| compound | space group | system | method | remark | result |
|---|---|---|---|---|---|
| Sc3As2 | Pnma | structure optimized with r2SCAN, axes chosen so that c > a > b | LAK | - | areal ballistic conductance for transport normal to the (001) plane 0.157 ×10¹⁵ S/m²; areal ballistic conductance for transport normal to the (100) plane 0.128 ×10¹⁵ S/m²; areal ballistic conductance for transport normal to the (010) plane 0.349 ×10¹⁵ S/m²; areal ballistic conductance for transport normal to the (110) plane 0.313 ×10¹⁵ S/m²; areal ballistic conductance for transport normal to the (101) plane 0.140 ×10¹⁵ S/m²; areal ballistic conductance for transport normal to the (011) plane 0.340 ×10¹⁵ S/m² |
| cesium graphite (CsC8) | P6/mmm | DFT-r2SCAN optimised crystal structure | DFT-HSE06 | - | areal ballistic conductance for transport normal to the (0001) plane 0.0782 ×10¹⁵ S/m²; areal ballistic conductance for transport normal to the (10-10) plane 0.397 ×10¹⁵ S/m²; areal ballistic conductance for transport normal to the (11-20) plane 0.414 ×10¹⁵ S/m²; areal ballistic conductance for transport normal to the (10-11) plane 0.329 ×10¹⁵ S/m² |
| LaPd2Si2 | I4/mmm | - | TASK | not checked against measurements | areal ballistic conductance for transport normal to the (001) plane 0.732 ×10¹⁵ S/m²; areal ballistic conductance for transport normal to the (100) plane 0.526 ×10¹⁵ S/m²; areal ballistic conductance for transport normal to the (110) plane 0.512 ×10¹⁵ S/m²; areal ballistic conductance for transport normal to the (101) plane 0.581 ×10¹⁵ S/m²; areal ballistic conductance for transport normal to the (111) plane 0.540 ×10¹⁵ S/m²; orientation-averaged ballistic conductance per unit area 0.612 ×10¹⁵ S/m² |
| Au4Al | P2_13 | DFT-r2SCAN optimised crystal structure | DFT-r2SCAN | - | areal ballistic conductance for transport normal to the (001) plane 0.343 ×10¹⁵ S/m²; areal ballistic conductance for transport normal to the (110) plane 0.349 ×10¹⁵ S/m²; areal ballistic conductance for transport normal to the (111) plane 0.352 ×10¹⁵ S/m² |
| Au3In | Pmmn | in the setting with a < b | TASK | not checked against measurements | areal ballistic conductance for transport normal to the (111) plane 0.807 ×10¹⁵ S/m²; orientation-averaged ballistic conductance per unit area 0.803 ×10¹⁵ S/m² |
| AgAuCd2 | Fm-3m | DFT-r2SCAN optimised crystal structure | r2SCAN + SOC | the lattice has imaginary phonons at 295 K in one or more functionals | areal ballistic conductance for transport normal to the (001) plane 0.770 ×10¹⁵ S/m²; areal ballistic conductance for transport normal to the (110) plane 0.755 ×10¹⁵ S/m²; areal ballistic conductance for transport normal to the (111) plane 0.783 ×10¹⁵ S/m² |
| Au2InGa2 | P6_3/mmc | DFT-r2SCAN optimised crystal structure | r2SCAN + SOC | - | areal ballistic conductance for transport normal to the (0001) plane 0.427 ×10¹⁵ S/m²; areal ballistic conductance for transport normal to the (10-10) plane 0.658 ×10¹⁵ S/m²; areal ballistic conductance for transport normal to the (11-20) plane 0.671 ×10¹⁵ S/m²; areal ballistic conductance for transport normal to the (10-11) plane 0.645 ×10¹⁵ S/m² |
| Ca3Ag8 | Im-3m | DFT-r2SCAN optimised crystal structure | DFT-PBEsol | - | areal ballistic conductance for transport normal to the (001) plane 0.343 ×10¹⁵ S/m²; areal ballistic conductance for transport normal to the (110) plane 0.351 ×10¹⁵ S/m²; areal ballistic conductance for transport normal to the (111) plane 0.353 ×10¹⁵ S/m² |
| CaCu2Si2 | I4/mmm | DFT-r2SCAN optimised crystal structure | DFT-HSE06 | - | areal ballistic conductance for transport normal to the (001) plane 0.672 ×10¹⁵ S/m²; areal ballistic conductance for transport normal to the (100) plane 0.559 ×10¹⁵ S/m²; areal ballistic conductance for transport normal to the (110) plane 0.554 ×10¹⁵ S/m²; areal ballistic conductance for transport normal to the (101) plane 0.586 ×10¹⁵ S/m²; areal ballistic conductance for transport normal to the (111) plane 0.568 ×10¹⁵ S/m² |
| eta-Nb3Ni2Si | - | DFT-r2SCAN optimised crystal structure | DFT-HSE06 | - | areal ballistic conductance for transport normal to the (001) plane 0.219 ×10¹⁵ S/m²; areal ballistic conductance for transport normal to the (110) plane 0.223 ×10¹⁵ S/m²; areal ballistic conductance for transport normal to the (111) plane 0.228 ×10¹⁵ S/m² |
| SrPtIn2 | Cmcm | r2SCAN-optimized geometry with lattice parameters a < c < b | r2SCAN + SOC | - | areal ballistic conductance for transport normal to the (001) plane 0.410 ×10¹⁵ S/m²; areal ballistic conductance for transport normal to the (100) plane 0.400 ×10¹⁵ S/m²; areal ballistic conductance for transport normal to the (010) plane 0.280 ×10¹⁵ S/m²; areal ballistic conductance for transport normal to the (110) plane 0.383 ×10¹⁵ S/m²; areal ballistic conductance for transport normal to the (101) plane 0.392 ×10¹⁵ S/m²; areal ballistic conductance for transport normal to the (011) plane 0.387 ×10¹⁵ S/m² |
| Y3Os | Pnma | r2SCAN structure, axes c < a < b | DFT-PBEsol | - | areal ballistic conductance for transport normal to the (001) plane 0.245 ×10¹⁵ S/m²; areal ballistic conductance for transport normal to the (100) plane 0.223 ×10¹⁵ S/m²; areal ballistic conductance for transport normal to the (010) plane 0.229 ×10¹⁵ S/m²; areal ballistic conductance for transport normal to the (110) plane 0.230 ×10¹⁵ S/m²; areal ballistic conductance for transport normal to the (101) plane 0.238 ×10¹⁵ S/m²; areal ballistic conductance for transport normal to the (011) plane 0.239 ×10¹⁵ S/m² |